Calculations on the reaction F(g) → F(surface) on initially bare diamond(100), with symmetric dimers (2×1), after adsorbing 2.0 F per nm² (1.01 nm² cell) with rev-vdW-DF2//r2SCAN+rVV10 (remark: r2SCAN+rVV10 missed its lab check on metals; r2SCAN+rVV10's magnetism here may be an artefact) yield an average reaction energy from zero to this coverage of -4.95 eV.
With DFT-r2SCAN, we obtain for LiNbO₃ (R3c, rhombohedral) (LiNbO₃-type, uniaxial tension along [101̄1̄], other stress components relaxed) a length of the most stretched Nb–O bond at 10% tensile strain of 2.545 Å, a length of the most stretched Nb–O bond at 11.2% tensile strain of 2.598 Å and a length of the most stretched Nb–O bond at 12.5% tensile strain of 2.650 Å.
Calculations on Pbcn-phase HfO₂ with Ba substituting 3.12% of the cations, compensated by O vacancies at 1.56% of O sites (coherent with the (001) plane of the polar phase at +1% biaxial strain, in its own most stable orientation, one SQS supercell (Hf₃₁BaO₆₃)) with HSE06 on r2SCAN+rVV10 geometries (remark: not checked against measurements) yield a film energy relative to the polar orthorhombic phase (Pca2_1) film of 34.6 meV per formula unit.
Calculations on the Ru/o-Hf₀.₅Zr₀.₅O₂/Ru stack in short circuit ((111)-oriented Pca2_1 film, (0001)-oriented metal) (6 cation planes thick, ordered alloy, at -2% biaxial strain, hcp Ru strained to fit the film, abrupt single-domain model, polarization counted from cubic fluorite, at the interface that the polarization points toward) with r2SCAN+rVV10 (remark: not checked against measurements) yield an areal density of O(film)–Ru(electrode) contacts of 6.9 per nm², a min. contact length (film O to electrode Ru) of 2.04 Å, a ⟨d⟩ of O(film)–Ru(electrode) contacts of 2.10 Å, an areal density of Zr(film)–Ru(electrode) contacts of 18.4 per nm², a min. contact length (film Zr to electrode Ru) of 2.96 Å and a ⟨d⟩ of Zr(film)–Ru(electrode) contacts of 3.41 Å.
With LAK on r2SCAN geometries, we obtain for an O atom (bonded to 2 Ga and 1 Zn at 1.83 to 2.04 Å) in amorphous InGaZnO₄ with a low mass density of 4.75 g cm⁻³ (pristine, quenched model 4) (remark: such values missed their lab check; a learned potential made the glass) a C_Q (e²qQ/h) of ¹⁷O of -4.40 MHz.
Calculations on layered hexagonal (held flat) AlN with In on 4.17% of the cation sites (stress-free, one quasi-random Al46In2N48 cell) with r2SCAN+rVV10 yield an average Bader charge per Al atom of 2.53 e, an average Bader charge per In atom of 1.67 e and an average Bader charge per N atom of -2.49 e.
With DFT-r2SCAN, we obtain for an O atom (bonded to 1 In and 2 Ga; 3.49 Å from the defect) at an O vacancy holding one H (charge +1; as H on metal; the missing O was bonded to 1 In and 2 Ga; nearest metals Ga at 1.8 Å, In at 2.0 Å, Ga at 2.7 Å, Zn at 3.2 Å and In at 3.3 Å) in amorphous In-Ga-Zn oxide (In:Ga:Zn = 2:1:1) (remark: such values missed their lab check; a learned potential made the glass) a C_Q (e²qQ/h) of ¹⁷O of 4.64 MHz and an asymmetry parameter of the nuclear quadrupole interaction of 0.18.
Calculations on Pt_Si in β-Si₃N₄ (P6₃/m, hexagonal) with DFT-r2SCAN yield a nearest-neighbour Pt–N distance, charge state -4 of 2.04 Å and a Pt displacement from the ideal lattice site, charge state -4 of 0.81 Å.
With ωB97M-V without VV10//ωB97X-D3(BJ), we obtain for gaseous Ru(allyl)(CO)3 (name: (allyl)tricarbonylruthenium) (remark: not checked against measurements) an electronic contribution to the mean static polarizability of 17.6 Å³.
With ωB97M-V//ωB97X-D3(BJ), we obtain for the gas-phase reaction V(SiH₃)Cl₃⁻ → V(SiH₃)Cl₂⁻ + Cl (remark: not checked against measurements; unsure, as CCSD(T) disagrees) a dissociation energy at 0 K of 4.16 eV.
With r2SCAN+rVV10, we obtain for tBuCOOH adsorbed on bare α-MoO3(010) (coverage 0.77 per nm², intact) an E_ads (negative for stable adsorption) of -0.57 eV.
With r2SCAN ΔSCF on r2SCAN+rVV10 geometries, we obtain for a surface Co atom (bonded to 7 Si, and to Cl of the adsorbate; 0.5 Å below the adsorbate-free surface's top heavy atom; one of 2 alike) beside reacted SiCl4 (split into Cl2Si (on Co) and 2 × Cl (on Co and Si)) on uncovered (111) face of CoSi₂ with a terminal silicon–cobalt–silicon trilayer (surface concentration Γ = 0.91 nm⁻²) (remark: its lab check passed, but had no case like this; other products may be lower) a Co 2p3/2 relative binding energy (substrate line set to zero) of -0.24 eV, a Co 2p3/2 initial-state shift vs. the substrate line of -0.08 eV and a final-state component of the Co 2p3/2 CLS (referenced to the substrate line) of -0.16 eV.
Calculations on the band of the O-H stretch of weakly hydrogen-bonded OH bonded to three Mg (one mode per cell) at the reacting site after the step O-H* + MoO2Cl2 → O-MoO2Cl* + HCl on hydroxylated MgO(111), with 13.1 bridging OH per nm² (A_cell = 0.9 nm²) with r2SCAN+rVV10 (remark: the product may have lower forms) yield a mean internuclear distance r of the bonds taking part in the stretch of 0.961 Å, a longitudinal Cartesian force constant between the bonded atoms of 49.3 eV/Å² and a hydrogen-bonded H···Cl separation of 2.41 Å.
Calculations on the sulfur–bromine neutral-atom pair in isolation (state: lowest found, ratio: interaction energy / unscreened nuclear repulsion energy) with scalar-relativistic r2SCAN (remark: not checked against measurements) yield a screening function at an interatomic distance of 0.2 Å of 0.259, a screening function at an interatomic distance of 0.25 Å of 0.199, a screening function at an interatomic distance of 0.3 Å of 0.155, a screening function at an interatomic distance of 0.35 Å of 0.124, a screening function at an interatomic distance of 0.4 Å of 0.101 and a screening function at an interatomic distance of 0.45 Å of 0.0844.
With DFT-r2SCAN, we obtain for a Ga atom (bonded to 4 O; 3.84 Å from the defect) at an O vacancy holding one H (charge +1; as H on metal; the missing O was bonded to 3 Ga; nearest metals Ga at 1.7 Å, Ga at 2.0 Å, Ga at 2.7 Å, Zn at 3.2 Å and Zn at 3.2 Å) in amorphous Ga-Zn-O with Ga:Zn = 1:1 (remark: such values missed their lab check; a learned potential made the glass) a C_Q(⁷¹Ga) of 18.6 MHz and an asymmetry parameter of the nuclear quadrupole interaction of 0.80.
Calculations on S_O in cubic SrTiO₃ (Pm3̄m, cubic) with DFT-HSE06 (remark: a further charge may be stable) yield a highest thermodynamically stable charge state of 4 e and a lowest thermodynamically stable charge state of 0.00 e.
Calculations on Al(CH₃CH(CH₂)CH₃)3/NiAl(110) (Al/Ni-terminated) with rev-vdW-DF2 (remark: some starts fell apart, so it may be short-lived) yield a ΔE_ZPE upon adsorption of -0.02 eV, a net charge of the adsorbed species by Bader analysis of -0.26 e, a Δφ on adsorption at 1.64 nm² per adsorbate of -0.33 eV and a highest harmonic vibrational frequency of the adsorbate of 3004 1/cm.
With B3LYP-D4/C-PCM, we obtain for the first intermediate in the aqueous cleavage of the Si-O bond of Si(OH)2F-OSiH3 (a cluster model of SiO2) by water (helped by HF) (3 further explicit waters, etchant at 1 mol/L, associative path; at this point: adduct) a r(Si–O_leaving) of 1.767 Å.
Calculations on the band of the bend of OH bonded to Si (the highest in wavenumber of 3 such; one mode per cell) at the reacting site after the step O-H* + Hf(OMe)4 → O-Hf(OMe)3* + MeOH on α-cristobalite SiO₂(101) surface with 4.9 single silanol groups per nm² (A_cell = 1.6 nm²) with DFT-PBEsol (remark: such values missed their lab check in r2SCAN+rVV10; the product may have lower forms) yield an ω_harm of 1086 1/cm.
With rev-vdW-DF2, we obtain for the elementary step CH₃C* + * → CH₂C* + H* on C54-TiSi₂(111) with Si termination (remark: not checked against measurements) a reaction energy E_rxn, non-interacting separate adsorbates of 0.21 eV.
Calculations on polar Pca2₁ Hf₀.₅Zr₀.₅O₂ with cation-site fractions of 6.25% Sc and 6.25% Ta (no applied stress, one SQS realization with cell contents Hf₁₄Zr₁₄Sc₂Ta₂O₆₄) with r2SCAN+rVV10 yield a volume per cation site of 33.26 Å³ and a ⟨δ_polar⟩ of the anions from fluorite sites of 0.286 Å.
Calculations on N₂H₄* + Cl* → NH₂NH* + HCl* over Mo(110) at an Cl precoverage of 5.3 per nm² (lateral cell area: 1.12 nm²) with harmonic transition-state theory on r2SCAN+rVV10//rev-vdW-DF2 (remark: the same calculation in rev-vdW-DF2 missed its lab check on clean surfaces' barriers; the layer rearranges into a higher form than its reference, and a lower one may exist) yield a base-10 logarithm of the per-site forward rate constant in s⁻¹ at 200 °C and unit coverages of -0.6, a base-10 logarithm of the per-site forward rate constant in s⁻¹ at 300 °C and unit coverages of 1.9 and a base-10 logarithm of the per-site forward rate constant in s⁻¹ at 400 °C and unit coverages of 3.7.
Calculations on an O vacancy with 2 La occupying the place of 2 neighboring Hf in the interfacial region of amorphous HfO₂ on amorphous In₃GaZn₂O₈ (d_int = 0.1 Å (in a-HfO₂, from interface #1)) with TASK (remark: one site in one model; shallow levels aren't counted) yield an equilibrium charge state for EF = E_VBM of a-In₃GaZn₂O₈ of 2 e and a defect charge state with the Fermi level at the conduction band edge of amorphous In₃GaZn₂O₈ of 0.00 e.
Calculations on the gas-phase reaction InH2(NMe2) → InH2 + NMe2 with a collision-limit estimate on CCSD(T)//PBE0-D3(BJ) (remark: not checked against measurements) yield a log₁₀ of the upper-bound high-pressure-limit rate coefficient in s⁻¹ at 200 °C of -11.4, a log₁₀ of the upper-bound high-pressure-limit rate coefficient in s⁻¹ at 300 °C of -6.2 and a log₁₀ of the upper-bound high-pressure-limit rate coefficient in s⁻¹ at 400 °C of -2.6.